First-principles data

hcp Cd [P63/mmc]
functional: r2SCAN
resistivity from phonons at 300 K (in the basal plane): 8.816 μΩ cm
resistivity from phonons at 300 K (along c): 12.07 μΩ cm
electron-phonon coupling constant λ: 0.541
electrons' mean free path at 300 K: 13.83 nm
observed: resistivity = 6.9 μΩ cm (in the basal plane, heading says room temperature, text says near 0 C), resistivity = 7.79 μΩ cm (hcp, along c, 298 K), electron–phonon coupling constant = 0.42 (empirical value)